Computed values

We ran r²SCAN+rVV10 on Rb4Ag3O2 (P321) and found that its formation energy from the elements is -0.5 eV per atom.

When Ba9Mn7O20 (C2/c) is calculated with r2SCAN meta-GGA, the formation energy from the elements is -2.6 eV per atom.

We ran HSE06+D3 on cesium gold iodide (CsAuI2) (#194) and found that its formation energy from the elements is -0.8 eV per atom.

We ran r2SCAN meta-GGA on CuGe2O5 (Pmma) and found that its formation energy from the elements is -1.5 eV per atom.

When 2H-BaNiO3 is calculated with r²SCAN+U+rVV10, the formation energy from the elements is -1.9 eV per atom.

We ran r2SCAN meta-GGA on B3O2F5 (#14) and found that its formation energy from the elements is -2.8 eV per atom.

When MgMnV(BO3)2 (#10) is calculated with r2SCAN meta-GGA, the formation energy from the elements is -2.5 eV per atom.

When lithium tin carbide (Li4SnC4) (#164) is calculated with r2SCAN meta-GGA, the formation energy from the elements is -0.2 eV per atom.

When PN2H (I212121) is calculated with HSE06 hybrid DFT, the formation energy from the elements is -0.4 eV per atom.

When CuB6Se2 (Aea2) is calculated with r2SCAN meta-GGA, the formation energy from the elements is -0.2 eV per atom.

When GeV3O9 (#9) is calculated with r²SCAN+U, the formation energy from the elements is -2.2 eV per atom.

We ran r²SCAN+rVV10 on magnesium zirconium nitride (Mg3Zr4N7) (#12) and found that its formation energy from the elements is -1.7 eV per atom.

When Ga4SiO8 (#12) is calculated with r2SCAN meta-GGA, the formation energy from the elements is -2.2 eV per atom.

We ran r2SCAN meta-GGA on ordered CsI0.5Cl2.5 (#11) and found that its formation energy from the elements is -1.3 eV per atom.

When Ge4S5 (#63) is calculated with r²SCAN+D4, the formation energy from the elements is -0.3 eV per atom.

We ran r²SCAN+D4 on AuSbTe3 (#166) and found that its formation energy from the elements is -0.1 eV per atom.